Simulation summary

HSE06 predicts that B19 AuCd in Pmma (remark: not checked against measurements) has a ballistic conductance per area (across the (111) plane) of 0.783 ×10¹⁵ S/m² and a ballistic conductance per area (mean over all planes) of 0.795 ×10¹⁵ S/m². r2SCAN predicts that tetragonal YBi₂Cu₂O₄Se₂ in I4/mmm, No. 139 (structure optimized with r2SCAN) has a ballistic conductance per area (across the (001) plane) of 0.0248 ×10¹⁵ S/m², a ballistic conductance per area (across the (100) plane) of 0.203 ×10¹⁵ S/m², a ballistic conductance per area (across the (110) plane) of 0.191 ×10¹⁵ S/m², a ballistic conductance per area (across the (101) plane) of 0.201 ×10¹⁵ S/m² and a ballistic conductance per area (across the (111) plane) of 0.190 ×10¹⁵ S/m². r2SCAN + SOC predicts that orthorhombic magnesium plumbide in Pnma, No. 62 (r2SCAN-relaxed structure, b < a < c) has a ballistic conductance per area (across the (111) plane) of 0.249 ×10¹⁵ S/m². HSE06 gives orthorhombic La₂Sn₅ in Cmmm, No. 65 (r2SCAN-optimized geometry with lattice parameters a < c < b) a ballistic conductance per area (across the (111) plane) of 0.305 ×10¹⁵ S/m². LAK predicts that tetragonal lanthanum nickel borocarbide in I4/mmm, No. 139 (structure optimized with r2SCAN) has a ballistic conductance per area (across the (001) plane) of 0.431 ×10¹⁵ S/m², a ballistic conductance per area (across the (100) plane) of 0.668 ×10¹⁵ S/m², a ballistic conductance per area (across the (110) plane) of 0.656 ×10¹⁵ S/m², a ballistic conductance per area (across the (101) plane) of 0.647 ×10¹⁵ S/m² and a ballistic conductance per area (across the (111) plane) of 0.648 ×10¹⁵ S/m². r2SCAN + SOC predicts that NaSn2As2 in R-3m (r2SCAN structure) (remark: without dispersion, so weakly bound layers or chains may lie too far apart) has a ballistic conductance per area (across the (0001) plane) of 0.157 ×10¹⁵ S/m², a ballistic conductance per area (across the (10-10) plane) of 0.235 ×10¹⁵ S/m², a ballistic conductance per area (across the (11-20) plane) of 0.239 ×10¹⁵ S/m² and a ballistic conductance per area (across the (10-11) plane) of 0.232 ×10¹⁵ S/m². r2SCAN + SOC gives MgNi2Sn in Fm-3m (remark: not checked against measurements) a ballistic conductance per area (across the (001) plane) of 0.900 ×10¹⁵ S/m², a ballistic conductance per area (across the (110) plane) of 0.910 ×10¹⁵ S/m², a ballistic conductance per area (across the (111) plane) of 0.932 ×10¹⁵ S/m² and a ballistic conductance per area (mean over all planes) of 0.912 ×10¹⁵ S/m². LAK gives antiperovskite Sc₃PbB (structure optimized with r2SCAN) a ballistic conductance per area (across the (001) plane) of 0.103 ×10¹⁵ S/m², a ballistic conductance per area (across the (110) plane) of 0.102 ×10¹⁵ S/m² and a ballistic conductance per area (across the (111) plane) of 0.106 ×10¹⁵ S/m². HSE06 gives D023-ZrGa3 in I4/mmm (r2SCAN structure) a ballistic conductance per area (across the (001) plane) of 0.288 ×10¹⁵ S/m², a ballistic conductance per area (across the (100) plane) of 0.452 ×10¹⁵ S/m², a ballistic conductance per area (across the (110) plane) of 0.457 ×10¹⁵ S/m², a ballistic conductance per area (across the (101) plane) of 0.449 ×10¹⁵ S/m² and a ballistic conductance per area (across the (111) plane) of 0.454 ×10¹⁵ S/m². TASK predicts that C54 titanium disilicide (a < b < c axis setting) (remark: not checked against measurements) has a ballistic conductance per area (across the (001) plane) of 0.532 ×10¹⁵ S/m², a ballistic conductance per area (across the (100) plane) of 0.667 ×10¹⁵ S/m², a ballistic conductance per area (across the (010) plane) of 0.594 ×10¹⁵ S/m², a ballistic conductance per area (across the (110) plane) of 0.653 ×10¹⁵ S/m², a ballistic conductance per area (across the (101) plane) of 0.640 ×10¹⁵ S/m² and a ballistic conductance per area (across the (011) plane) of 0.610 ×10¹⁵ S/m². HSE06 gives L12 ScGa₃ in Pm-3m, No. 221 (remark: not checked against measurements) a ballistic conductance per area (across the (001) plane) of 0.811 ×10¹⁵ S/m², a ballistic conductance per area (across the (110) plane) of 0.807 ×10¹⁵ S/m², a ballistic conductance per area (across the (111) plane) of 0.789 ×10¹⁵ S/m² and a ballistic conductance per area (mean over all planes) of 0.807 ×10¹⁵ S/m². r2SCAN + SOC predicts that orthorhombic TiSnSb in Fddd, No. 70 (crystal structure from r²SCAN, cell edges a, b, c in order of increasing length) has a ballistic conductance per area (across the (001) plane) of 0.273 ×10¹⁵ S/m², a ballistic conductance per area (across the (100) plane) of 0.352 ×10¹⁵ S/m², a ballistic conductance per area (across the (010) plane) of 0.366 ×10¹⁵ S/m², a ballistic conductance per area (across the (110) plane) of 0.364 ×10¹⁵ S/m², a ballistic conductance per area (across the (101) plane) of 0.350 ×10¹⁵ S/m² and a ballistic conductance per area (across the (011) plane) of 0.356 ×10¹⁵ S/m². r2SCAN predicts that orthorhombic Lu₂AlSi₂ in Immm, No. 71 (crystal structure from r²SCAN, cell edges a, b, c in order of increasing length) has a ballistic conductance per area (across the (001) plane) of 0.333 ×10¹⁵ S/m², a ballistic conductance per area (across the (100) plane) of 0.444 ×10¹⁵ S/m², a ballistic conductance per area (across the (010) plane) of 0.660 ×10¹⁵ S/m², a ballistic conductance per area (across the (110) plane) of 0.535 ×10¹⁵ S/m², a ballistic conductance per area (across the (101) plane) of 0.434 ×10¹⁵ S/m² and a ballistic conductance per area (across the (011) plane) of 0.592 ×10¹⁵ S/m². PBEsol gives hexagonal LuAuAl in P-62m, No. 189 (structure optimized with r2SCAN) a ballistic conductance per area (across the (0001) plane) of 0.553 ×10¹⁵ S/m², a ballistic conductance per area (across the (10-10) plane) of 0.359 ×10¹⁵ S/m², a ballistic conductance per area (across the (11-20) plane) of 0.365 ×10¹⁵ S/m² and a ballistic conductance per area (across the (10-11) plane) of 0.543 ×10¹⁵ S/m². HSE06 gives hexagonal Ni₂Ta₉S₆ in P-62m, No. 189 (structure optimized with r2SCAN) a ballistic conductance per area (across the (0001) plane) of 0.234 ×10¹⁵ S/m², a ballistic conductance per area (across the (10-10) plane) of 0.0662 ×10¹⁵ S/m², a ballistic conductance per area (across the (11-20) plane) of 0.0672 ×10¹⁵ S/m² and a ballistic conductance per area (across the (10-11) plane) of 0.223 ×10¹⁵ S/m². LAK predicts that orthorhombic YPtAl in Pnma, No. 62 (r2SCAN-relaxed structure, b < a < c) has a ballistic conductance per area (across the (111) plane) of 0.416 ×10¹⁵ S/m². LAK predicts that hexagonal zirconium monophosphide in P6₃/mmc, No. 194 (structure optimized with r2SCAN) has a ballistic conductance per area (across the (0001) plane) of 0.230 ×10¹⁵ S/m², a ballistic conductance per area (across the (10-10) plane) of 0.330 ×10¹⁵ S/m², a ballistic conductance per area (across the (11-20) plane) of 0.338 ×10¹⁵ S/m² and a ballistic conductance per area (across the (10-11) plane) of 0.325 ×10¹⁵ S/m². r2SCAN + SOC gives orthorhombic TaRuTe₄ in Pmn2₁, No. 31 (crystal structure from r²SCAN, cell edges a, b, c in order of increasing length) (remark: without dispersion, so weakly bound layers or chains may lie too far apart) a ballistic conductance per area (across the (111) plane) of 0.226 ×10¹⁵ S/m². LAK gives orthorhombic Y₅Pd₂In₄ in Pbam, No. 55 (at the r2SCAN equilibrium geometry, lattice constants ordered c < a < b) a ballistic conductance per area (across the (111) plane) of 0.388 ×10¹⁵ S/m². TASK gives tetragonal YAu₂ in I4/mmm, No. 139 (remark: not checked against measurements) a ballistic conductance per area (across the (001) plane) of 0.514 ×10¹⁵ S/m², a ballistic conductance per area (across the (100) plane) of 0.446 ×10¹⁵ S/m², a ballistic conductance per area (across the (110) plane) of 0.459 ×10¹⁵ S/m², a ballistic conductance per area (across the (101) plane) of 0.469 ×10¹⁵ S/m², a ballistic conductance per area (across the (111) plane) of 0.469 ×10¹⁵ S/m² and a ballistic conductance per area (mean over all planes) of 0.486 ×10¹⁵ S/m². r2SCAN predicts that hexagonal LaCuSn in P6₃/mmc, No. 194 (structure optimized with r2SCAN) has a ballistic conductance per area (across the (0001) plane) of 0.0656 ×10¹⁵ S/m², a ballistic conductance per area (across the (10-10) plane) of 0.131 ×10¹⁵ S/m², a ballistic conductance per area (across the (11-20) plane) of 0.134 ×10¹⁵ S/m² and a ballistic conductance per area (across the (10-11) plane) of 0.125 ×10¹⁵ S/m². r2SCAN + SOC predicts that hexagonal YRh₃Si₂ in P6/mmm, No. 191 (structure optimized with r2SCAN) has a ballistic conductance per area (across the (0001) plane) of 0.711 ×10¹⁵ S/m², a ballistic conductance per area (across the (10-10) plane) of 0.252 ×10¹⁵ S/m², a ballistic conductance per area (across the (11-20) plane) of 0.256 ×10¹⁵ S/m² and a ballistic conductance per area (across the (10-11) plane) of 0.593 ×10¹⁵ S/m². PBEsol predicts that orthorhombic YZn₃ in Pnma, No. 62 (r2SCAN-relaxed structure, b < a < c) has a ballistic conductance per area (across the (001) plane) of 0.335 ×10¹⁵ S/m², a ballistic conductance per area (across the (100) plane) of 0.417 ×10¹⁵ S/m², a ballistic conductance per area (across the (010) plane) of 0.487 ×10¹⁵ S/m², a ballistic conductance per area (across the (110) plane) of 0.468 ×10¹⁵ S/m², a ballistic conductance per area (across the (101) plane) of 0.428 ×10¹⁵ S/m² and a ballistic conductance per area (across the (011) plane) of 0.474 ×10¹⁵ S/m². r2SCAN + SOC gives orthorhombic Ru₅Si₃ in Pbam, No. 55 (at the r2SCAN equilibrium geometry, lattice constants ordered c < a < b) a ballistic conductance per area (across the (001) plane) of 0.607 ×10¹⁵ S/m², a ballistic conductance per area (across the (100) plane) of 0.345 ×10¹⁵ S/m², a ballistic conductance per area (across the (010) plane) of 0.333 ×10¹⁵ S/m², a ballistic conductance per area (across the (110) plane) of 0.339 ×10¹⁵ S/m², a ballistic conductance per area (across the (101) plane) of 0.539 ×10¹⁵ S/m² and a ballistic conductance per area (across the (011) plane) of 0.581 ×10¹⁵ S/m².